Computed values

We ran DFT (r2SCAN) on InPO4·H2O (P-1) and found that its In 5s electron count per atom (filled states) is 0.5, its occupied In 5s band center relative to the valence band maximum is -6.15 eV, its In 5p electron count per atom (filled states) is 0.7, its occupied In 5p band center relative to the valence band maximum is -4.38 eV, its H 1s electron count per atom (filled states) is 0.4 and its occupied H 1s band center relative to the valence band maximum is -6.89 eV. When C20H26CuN4O8 (P-1) is calculated with r²SCAN+rVV10, the N 2p electron count per atom (filled states) is 3.1, the occupied N 2p band center relative to the valence band maximum is -5.77 eV, the H 1s electron count per atom (filled states) is 0.6, the occupied H 1s band center relative to the valence band maximum is -6.61 eV, the Cu 3d electron count per atom (filled states) is 9.3 and the occupied Cu 3d band center relative to the valence band maximum is -2.72 eV. We ran DFT (r2SCAN) on Pd9Cu3B5 (P-62m) and found that its Pd 4d electron count per atom (filled states) is 9.1, its centre of gravity of the occupied Pd 4d states with respect to the Fermi energy is -3.93 eV, its Cu 3d electron count per atom (filled states) is 9.8, its centre of gravity of the occupied Cu 3d states with respect to the Fermi energy is -2.29 eV, its B 2p electron count per atom (filled states) is 2.4 and its centre of gravity of the occupied B 2p states with respect to the Fermi energy is -4.62 eV. When cobaltous fluoride (Pbcn) is calculated with r²SCAN+U, the Co 3d electron count per atom (filled states) is 7.1, the occupied Co 3d band center relative to the valence band maximum is -2.24 eV, the F 2p electron count per atom (filled states) is 5.7 and the occupied F 2p band center relative to the valence band maximum is -4.27 eV. When GaTa4Se8 (F-43m) is calculated with DFT (r2SCAN), the Ga 4s electron count per atom (filled states) is 1.1, the centre of gravity of the occupied Ga 4s states with respect to the Fermi energy is -8.46 eV, the Ga 4p electron count per atom (filled states) is 1.7, the Ta 5d electron count per atom (filled states) is 3.9, the centre of gravity of the occupied Ta 5d states with respect to the Fermi energy is -3.26 eV and the Se 4p electron count per atom (filled states) is 4.4. We ran DFT (r2SCAN) on Sr6Sn2O (P21/c) and found that its Sn 5s electron count per atom (filled states) is 1.7, its occupied Sn 5s band center relative to the valence band maximum is -6.75 eV, its Sn 5p electron count per atom (filled states) is 4.4, its occupied Sn 5p band center relative to the valence band maximum is -1.36 eV, its O 2p electron count per atom (filled states) is 5.4 and its occupied O 2p band center relative to the valence band maximum is -4.59 eV. When Cs2KGdAt6 (Fm-3m) is calculated with r²SCAN+rVV10, the Gd 4f electron count per atom (filled states) is 7.1, the occupied Gd 4f band center relative to the valence band maximum is -4.66 eV, the At 6p electron count per atom (filled states) is 5.5 and the occupied At 6p band center relative to the valence band maximum is -1.12 eV. When MgCdSe2 (P3m1) is calculated with r²SCAN+rVV10, the Cd 4d electron count per atom (filled states) is 10, the occupied Cd 4d band center relative to the valence band maximum is -7.63 eV, the Se 4p electron count per atom (filled states) is 5.3 and the occupied Se 4p band center relative to the valence band maximum is -1.84 eV.